## amorphous Ga-Zn oxide (Ga:Zn = 1:1), H atom (of a hydroxyl; nearest O at 0.996 and 1.59 Å; its O has Ga at 1.83 Å (which has 4 O), Zn at 1.95 Å (4 O)) at interstitial H (charge -1; as a hydroxyl; nearest metals Ga at 2.4 Å, Zn at 2.5 Å, Zn at 2.5 Å, Ga at 2.8 Å and Ga at 3.0 Å)
LAK on r2SCAN geometries results
remark: such values missed their lab check, which had only other elements; a learned potential made the glass; metals trap two of the electrons
quadrupole coupling C_Q of ²H: 0.193 MHz
field-gradient asymmetry η: 0.15

## gas-phase dissociative electron attachment e⁻ + Sc(NH2)(OEt)2 → Sc(NH2)(OEt)⁻ + OEt
r2SCAN-D4//ωB97X-D3(BJ) results
remark: not checked against measurements; a structure keeps a stray imaginary mode
thermochemical threshold energy at 0 K: 4.32 eV

## TaBr5 on Si-terminated TaSi2(10-12) with a preadsorbed N(CH3)2 density of 3.9 × 10¹⁴ cm⁻², surface cell area 1.53 nm²
RPBE//rev-vdW-DF2 results
remark: the same calculation in rev-vdW-DF2 missed its lab check on clean surfaces; it may split as it lands; an adsorbed state may be short-lived; it binds differently on the clean surface
change in adsorption energy from the clean surface (positive if weaker): 0.46 eV

## the aqueous cleavage of the Si-C bond of Si(OH)3-C2H5 (a cluster model of a low-k film, as made or after a plasma) by acid hydrolysis with H3O⁺, 3 further explicit waters, etchant at 1 mol/L, an alternative to the lowest path found, direct path with no adduct
PBE0-D3(BJ)/SMD//B3LYP-D4 results
remark: this method missed its lab check; probably too high, as the hydronium must stay beside the bond
Gibbs energy barrier at 25 °C (largest rise from the reactants or any minimum reached first): 189.4 kJ/mol

## amorphous In-Ga mixed oxide with a molar In-to-Ga ratio of 2:1, Ga atom (bonded to 4 O; 3.03 Å from the defect) at interstitial H (charge -1; as a hydroxyl; nearest metals Ga at 2.6 Å, In at 2.7 Å, In at 2.7 Å, In at 2.8 Å and Ga at 3.0 Å)
DFT (r2SCAN) results
remark: such values missed their lab check; a learned potential made the glass; it may ionize in a larger cell; metals trap two of the electrons, and in HSE06 such forms are almost never as stable as charge +1; the sign means little, as η is near 1
quadrupole coupling C_Q of ⁷¹Ga: 9.0 MHz
field-gradient asymmetry η: 1

## amorphous In-Zn mixed oxide with a molar In-to-Zn ratio of 1:1, Zn atom (neighbours O at 1.94, 2.03 and 2.03 Å; H at 1.68 Å; nearest metal In at 2.94 Å; 1.68 Å from the defect) at an O vacancy holding one H (charge 0; as H on metal; the missing O was bonded to 2 In and 1 Zn; nearest metals Zn at 1.9 Å, In at 2.1 Å, In at 2.9 Å, In at 3.2 Å and In at 3.4 Å)
HSE06 on r2SCAN geometries results
remark: a learned potential made the glass; it may ionize in a larger cell; this form is never the stable one in HSE06
net s spin on the atom (in its PAW sphere): 0.004 electrons
net p spin on the atom (in its PAW sphere): 0.005 electrons
net d spin on the atom (in its PAW sphere): 0.002 electrons

## P-for-Si substitution at the (211) twin boundary in C11b MoSi2, one segregated atom for every 0.85 nm² of boundary
RPBE results
remark: not checked against measurements
segregation energy from a substitutional site in bulk MoSi2 (negative if bound) (most stable site): -0.36 eV

## θ-aluminium oxide (No. 12), vacancy–H complex (V(Al)–H(i)), charge 0, spin 1, on the Al site with 4 O at a mean 1.77 Å, about C1 symmetry, nucleus: Al with 6 O at 1.81 to 1.97 Å, part of the defect, 3.53 Å from the atom with the most spin
DD-PBE0 on HSE06 geometries results
quadrupole coupling eQVzz/h of ²⁷Al: 5.69 MHz
net spin on the atom (in its Voronoi cell): -0.011 electrons